DFT results

formula, space group, case, functional, remark, result
bare Ru(0001) slab, -, "C atom (bonded to 2 F, and to 2 Ru of the surface) of intact adsorbed CF2, coverage = 0.99/nm2", r²SCAN+rVV10, -, shortest C–F bond length 1.34 Å; max. C-F bond distance 1.43 Å; d(C–Ru_surf) 2.06 Å; vertical offset Δz from the highest non-H atom of the pre-adsorption surface 1.6 Å
Si(110) at 1 ML H coverage (one H on every top-layer Si), -, "reaction Si-H* + SiCl4 → Si-Cl* + SiHCl3, 1.25 nm² slab cell, gas phase at 10 Pa", transition-state theory on optB88-vdW//r²SCAN+rVV10, r2SCAN+rVV10 missed its lab check on sticking probabilities, "log₁₀ of the net reaction rate per surface site (s⁻¹) at 150 °C, side reactions ignored -17.9; log₁₀ of the net reaction rate per surface site (s⁻¹) at 250 °C, side reactions ignored -14.4; log₁₀ of the net reaction rate per surface site (s⁻¹) at 350 °C, side reactions ignored -12.0; log₁₀ of the net reaction rate per surface site (s⁻¹) at 450 °C, side reactions ignored -10.3"
"Si-doped, O-deficient polar orthorhombic Pca2_1 HfO2 with Si on 6.25% of cation sites and uncompensated vacancies on 3.12% of O sites", -, "unstressed, one Hf30Si2O62 special quasi-random structure, single-domain, long axis labelled 1, positive 3 along the polarization relative to the fluorite parent phase", PBEsol, not checked against measurements, stiffness coefficient C11 353 GPa; stiffness coefficient C22 382 GPa; stiffness coefficient C33 361 GPa; stiffness coefficient C23 137 GPa; stiffness coefficient C13 112 GPa; stiffness coefficient C12 149 GPa
an adatom of Cu on free-standing monolayer 2H-WSe2, -, -, rev-vdW-DF2, not checked against measurements, binding energy of the free neutral atom to the sheet (positive if bound) 1.01 eV
solid Ru(C5Me5)(C6H9O) (C6H9O has SMILES C=C(C)C=C(C)[O-]), -, "molecular solid, SG P212121, 4 f.u./primitive cell", r²SCAN+rVV10//rev-vdW-DF2, the same calculation in rev-vdW-DF2 missed its lab check on differences between like compounds, static-lattice sublimation energy 120.7 kJ/mol; Δ_subH at 298 K (approximated by static Δ_subE − 2RT) 115.7 kJ/mol
Mo(110) with adsorbed C2H4 and no other surface species or termination layer, -, "non-dissociative adsorption, θ = 0.89 nm⁻²", RPBE, "the same calculation in r2SCAN+rVV10 missed its lab check; at best metastable, as a reacted form is lower in r2SCAN+rVV10", "electronic adsorption energy ΔE_ads, exothermic negative -0.97 eV"
InP (F-43m) at 6.25% Bi occupancy of the P site (1.2×10²¹ Bi atoms per cm³), -, "periodically repeated neutral impurity, at the pure host's r2SCAN+rVV10 lattice constants, SOC not included", LAK on r²SCAN geometries, not checked against measurements, electron–dopant scattering potential (rms matrix element × cell volume) for states 1.07 Å⁻¹ apart and 0.81 eV from the band edge 23 eV Å³
β-Ga2O3, No. 12, "Sc-on-Ga substitution (Sc_Ga), neutral defects on octahedrally coordinated Ga sites at 1×10²⁰ cm⁻³, orientation-averaged", HSE06 (partly with r²SCAN force constants) + T-matrix and Boltzmann transport, the same calculation in r2SCAN missed its lab check, lattice thermal conductivity at 300 K with defect scattering from the mass difference only 16.1 W/mK; lattice thermal conductivity at 300 K with defect scattering from force-constant changes only 15.8 W/mK
decomposition of surface-bound CH3CHCH2 to surface-bound CH2CHCH2 and H on Ir(211) with 3.7 coadsorbed O atoms per nm², -, surface cell area 1.09 nm², harmonic transition-state theory on rev-vdW-DF2, "this method missed its lab check on clean surfaces' barriers; the barrier may be too high, as the path starts above the reactants' lowest state; any barrier to entering the layer is left out", "log10 γ (reaction probability per gas-phase collision with the surface, no blocking by the layer, 300 °C) 0.0"
Si3N4-covered Si(111), -, Si atom (bonded to 4 N at 1.72 to 1.79 Å; 1.3 Å into the amorphous Si3N4 from the interface) in a stack, HSE06, one small model of the interface, IAO-derived net atomic charge q(Si) in the ground state 1.44 e
a-InGaZnO4 (cooling rate 270 K/ps), -, "Zn atom (bonded to 4 O; 2.44 Å from the defect) at interstitial H (charge +1; as a hydroxyl; nearest metals Zn at 2.4 Å, Zn at 2.6 Å, In at 2.7 Å, Ga at 3.0 Å and In at 3.0 Å)", HSE06 on r²SCAN geometries, such values missed their lab check; a learned potential made the glass; includes a lasting rearrangement of the glass, nuclear quadrupole coupling constant C_Q of ⁶⁷Zn 20.1 MHz
GeFI2 + I⁺ + 2e⁻ channel in the electron ionization of gas-phase GeFI3, -, -, CCSD(T)//ωB97X-D3(BJ), not checked against measurements, minimum energy thermochemically required for the reaction at 0 K 12.65 eV
"a 4-atom Cu cluster on bare Ge(100), with buckled dimers (p(2×2))", -, "lowest form found, unreacted with the surface", HSE06+D3(BJ)//r²SCAN+rVV10, the same calculation in r2SCAN+rVV10 missed its lab check, "per-atom atomization energy of the supported cluster, to free atoms and the bare surface 2.93 eV; fragmentation energy, N → 2 + 2 atoms, both fragments adsorbed -0.21 eV"
the gas-phase dissociative electron attachment e⁻ + Nb(NtBu)(OH)2 → Nb(OH)2⁻ + NtBu, -, -, PBE0-D3(BJ)//ωB97X-D3(BJ), not checked against measurements, minimum energy thermochemically required for the reaction at 0 K 4.73 eV
elementary step Ta(HF)(NH)F(ad) → Ta(NH)F(ad) + HF(ad) on ε-TaN(10-11) terminated by N atoms, -, -, rev-vdW-DF2, freeing the products takes more than this barrier; a reactant or product has no intact minimum, "Ta-F bond length in the transition state (breaking bond) 3.42 Å; rigid-slab imaginary frequency at the first-order saddle point, given as a positive number 25 cm-1; net Bader charge of the adsorbate at the transition state 0.21 e; ΔZPE‡ (forward) 0.07 eV"
4H-SiC, No. 186, "Cu-on-Si substitution (Cu_Si), 4H, Si(h) site, neutral charge state, 3 unpaired electrons, defect concentration 1×10²⁰ cm⁻³, directionally averaged", HSE06 (partly with r²SCAN force constants) + T-matrix and Boltzmann transport, "the same calculation in r2SCAN missed its lab check; leaves out scattering by the defect's spin or reorientation; from a small supercell, whose images affect the defect strongly", lattice contribution to the thermal conductivity at 200 K 347 W/mK; lattice contribution to the thermal conductivity at 400 K 148 W/mK; lattice contribution to the thermal conductivity at 600 K 101 W/mK
"a free-standing (0001) film of 8 cation layers cut from α (corundum, R-3c) Al2O3", -, "indexed on a 4.8 × 4.8 × 13.0 Å cell, with 3 H2O taken up on each face per 20 Å² cell", LDA on r²SCAN+rVV10 geometries, not checked against measurements, E − E(bulk R-3c corundum + free H2O) at 0 K -240.2 meV per cation
aqueous cleavage of the Hf-N bond of Hf(NH2)3-NHHf(NH2)3 (a cluster model of a nitrogen-rich nitride of Hf) by F⁻, -, "1 M etchant, 3 more waters treated explicitly, bond from the metal to the incoming group forms first", ωB97M-V/SMD//B3LYP-D4, "this method missed its lab check; the metal has fewer neighbors than in many solids, so may react far more easily than its film; the metal may hold too few waters; ωB97M-V's barriers on metals are below measured ones; forms with a further bridge, which can be much lower, were left out", gas-phase electronic contribution to ΔG‡ at 25 °C -0.7 kJ/mol; continuum solvation contribution to the Gibbs energy of activation at 25 °C 45.3 kJ/mol; ZPE correction to the activation free energy at 25 °C -7.4 kJ/mol; thermal enthalpy contribution to ΔG‡ at 25 °C 0.9 kJ/mol; −TΔ‡S (25 °C) -3.0 kJ/mol
gaseous CH2ClBr, -, name: bromochloromethane, binary-encounter-Bethe (BEB) theory on Hartree-Fock orbitals with an ωB97M-V threshold, not checked against measurements, maximum total ionisation cross section by electron impact 9.74 Å²; electron energy at the ionization cross section maximum 68 eV
hexagonal TaB2, No. 191, "Co diffusing by the vacancy mechanism, substituting for Ta, as a complex with a vacant Ta site", PBEsol on r²SCAN geometries, the same calculation in r2SCAN missed its lab check; an upper bound, diffusion activation energy at constant vacancy concentration 5.06 eV
wurtzite InN, No. 186, Ta at an interstitial site (Ta_i), r²SCAN with HSE06 band edges, a lower state may be missing; a further charge may be stable; this method missed its lab check, highest stable charge q 5 e; minimum stable charge state 0.00 e
gaseous FeOF⁺, -, "quintet, cation of: fluorooxoiron", ωB97X-D3(BJ), a ground state's spin is unsure, Fe-O internuclear distance 1.558 Å; Fe-F internuclear distance 1.673 Å; F–Fe–O angle 109 degrees
amorphous Ga-Zn oxide (Ga:Zn = 1:1), -, "Ga atom (bonded to 4 O at 1.83 to 1.92 Å) (the higher in coupling of 2 such), defect-free, quenched sample 2", r2SCAN, such values missed their lab check; a learned potential made the glass, C_Q(⁷¹Ga) 18.6 MHz; EFG tensor asymmetry 0.53
cubic Mo3Al, No. 223, Ru-on-Mo substitution (Ru_Mo), r²SCAN + defect scattering theory, not checked against measurements, residual resistivity per atomic percent in the dilute limit 13.9 μΩ cm per at.%